Simulation summary

According to r2SCAN+D3(BJ), the neutral nitrogen interstitial in tetragonal LaPd4P2 (#136) (28-atom cell, from the pure elements) has a formation energy of 0.27 eV.
At the DFT-r2SCAN level, the neutral nitrogen interstitial in rhombohedral Zr6TiC7 (#166) (42-atom cell, from the pure elements) shows a formation energy of 1.83 eV.
According to DFT (LDA), a neutral zinc-on-cadmium antisite defect (site 3 of 4) in monoclinic MgCd4Zn3S8 (#8) (32-atom cell, from the pure elements) (remark: doubtful: it includes the strain energy of another functional's geometry) has a formation energy of -0.32 eV.
According to PET-OMat-S (machine-learned potential), the neutral osmium vacancy in cubic ThOs2 (#227) (24-atom cell, Os-rich) has a formation energy of 1.59 eV.
According to DFT-HSE06, the neutral aluminum vacancy in tetragonal Ba2Al (#139) (27-atom cell, Al-rich) (remark: doubtful: it includes the strain energy of another functional's geometry) has a formation energy of 0.43 eV.
At the MACE-MPA-0 (machine-learned potential) level, the neutral tantalum vacancy in tetragonal TaIr3Al2 (#123) (24-atom cell, from the pure elements) shows a formation energy of 3.12 eV.
At the PET-OMAD-S (machine-learned potential) level, a neutral tin-on-selenium antisite defect (site 2 of 3) in trigonal TaSn4S7Se3 (#156) (45-atom cell, from the pure elements) (remark: doubtful: it includes the strain energy of another functional's geometry) shows a formation energy of 0.71 eV.
According to DFT-HSE06, the neutral hydrogen interstitial in cubic SrW4O12 (#229) (34-atom cell, from the pure elements) (remark: doubtful: it includes the strain energy of another functional's geometry) has a formation energy of 3.78 eV.
At the vdW-DF2 level, the neutral hydrogen interstitial in tetragonal Pt9NiSi5 (#119) (30-atom cell, from the pure elements) (remark: doubtful: it includes the strain energy of another functional's geometry) shows a formation energy of 2.08 eV.
According to DFT-HSE06, a neutral Ga vacancy in Mg3Ga (Pmmn) (32-atom cell, Ga-rich) (remark: doubtful: it includes the strain energy of another functional's geometry) has a formation energy of 1.19 eV.
At the DFT-PBEsol level, a neutral arsenic-on-gallium antisite defect (site 3 of 6) in rhombohedral Ga6AlAs6Sb (#160) (42-atom cell, from the pure elements) shows a formation energy of 1.97 eV.
According to PET-OMat-S (machine-learned potential), a neutral ruthenium-on-titanium antisite defect in tetragonal Ti2Ru3IrAl2 (#123) (32-atom cell, from the pure elements) has a formation energy of 2.64 eV.